Simulation summary

According to TASK, TiSn₄O₁₀ (titanium tin oxide) in P4₂/mnm, tetragonal has a calculated Eg^dir − Eg (TASK) of 0.00 eV. At the TASK level, CaLaMgTaO₆ in Pc, monoclinic shows a calculated Eg^dir − Eg (TASK) of 0.02 eV. At the TASK level, Ho3ScO6 in R-3 (remark: 4f levels left out) shows a calculated Eg^dir − Eg (TASK) of 0.00 eV. According to TASK, Zn₃BeS₄ (zinc beryllium sulfide) in I4̄2m, tetragonal has a calculated Eg^dir − Eg (TASK) of 0.00 eV. At the TASK level, dehydroxylated pyrophyllite (Al₂Si₄O₁₁) shows a calculated Eg^dir − Eg (TASK) of 0.00 eV. According to TASK, RbSm₂CuSe₄ (rubidium samarium copper selenide) in Cmcm, orthorhombic (remark: 4f levels left out) has a calculated Eg^dir − Eg (TASK) of 0.11 eV. According to TASK, SrGa₂O(BO₃)₂ in R3̄c, rhombohedral has a calculated Eg^dir − Eg (TASK) of 0.00 eV. According to TASK, La3RhO6 in R-3 has a calculated Eg^dir − Eg (TASK) of 0.02 eV. At the TASK level, YSc₃O₆ (yttrium scandium oxide) in Ia3̄, cubic shows a calculated Eg^dir − Eg (TASK) of 0.07 eV. According to TASK, zircon-type YAsO₄ has a calculated Eg^dir − Eg (TASK) of 0.00 eV. According to TASK, ThGeO4 in I41/a has a calculated Eg^dir − Eg (TASK) of 0.00 eV. At the TASK level, Ba₂CaSeO₆ in Fm3̄m, cubic shows a calculated Eg^dir − Eg (TASK) of 0.00 eV. At the TASK level, Zr₃SiO₈ in I4̄2m, tetragonal shows a calculated Eg^dir − Eg (TASK) of 0.16 eV. At the TASK level, S₈O in Pca2₁, orthorhombic shows a calculated Eg^dir − Eg (TASK) of 0.08 eV. At the TASK level, perovskite NdScO₃ (remark: 4f levels left out) shows a calculated Eg^dir − Eg (TASK) of 0.00 eV. At the TASK level, CdUO₄ (cadmium uranium oxide) in Cmmm, orthorhombic shows a calculated Eg^dir − Eg (TASK) of 0.05 eV. At the TASK level, Ge3Sb2O9 in P63/m shows a calculated Eg^dir − Eg (TASK) of 0.36 eV. According to TASK, MgAl2GeN4 in Pmn21 has a calculated Eg^dir − Eg (TASK) of 0.00 eV. According to TASK, monoclinic Sr₂ScSbO₆ has a calculated Eg^dir − Eg (TASK) of 0.00 eV. According to TASK, ordered Mg₀.₇₅Zn₀.₂₅S in P4̄3m, cubic has a calculated Eg^dir − Eg (TASK) of 0.00 eV. According to TASK, Rb₃SnBr₆ (rubidium tin bromide) in R3̄, rhombohedral has a calculated Eg^dir − Eg (TASK) of 0.12 eV. At the TASK level, La₆MoO₁₂ (lanthanum molybdenum oxide) in R3̄, rhombohedral shows a calculated Eg^dir − Eg (TASK) of 0.02 eV. According to TASK, Mg₃Al₂N₄ (magnesium aluminum nitride) in C2/c, monoclinic has a calculated Eg^dir − Eg (TASK) of 0.00 eV. According to TASK, KCa₂Si₃O₈(OH) in P1̄, triclinic has a calculated Eg^dir − Eg (TASK) of 0.02 eV. At the TASK level, LiHgAsO₄ in I4̄, tetragonal shows a calculated Eg^dir − Eg (TASK) of 0.43 eV. According to TASK, ScAl2CON in P63mc has a calculated Eg^dir − Eg (TASK) of 1.25 eV. At the TASK level, CaSnO₃ (calcium tin oxide) in R3̄, rhombohedral shows a calculated Eg^dir − Eg (TASK) of 0.31 eV. At the TASK level, Zn2BeO3 in Imm2 shows a calculated Eg^dir − Eg (TASK) of 0.00 eV. According to TASK, La₃YSc₄O₁₂ (lanthanum yttrium scandium oxide) in Pm, monoclinic has a calculated Eg^dir − Eg (TASK) of 0.00 eV. At the TASK level, CdBeSi₂N₄ in I4̄, tetragonal shows a calculated Eg^dir − Eg (TASK) of 0.50 eV. According to TASK, CuAl₃As₂Se₂ in P4̄m2, tetragonal has a calculated Eg^dir − Eg (TASK) of 0.00 eV. At the TASK level, Mg₂Ge₃O₈ in C2/m, monoclinic shows a calculated Eg^dir − Eg (TASK) of 0.31 eV.